[r²SCAN + Boltzmann transport with a constant mean free path] LuB₁₂ [Fm3̄m], r2SCAN-optimized geometry (remark: this method missed its lab check): apparent carrier density 1/(e·abs(⟨R_H⟩)) at 295 K = 1.34 ×10²² cm⁻³, Hall mobility per nm of mean free path at 295 K = 2.53 cm²/Vs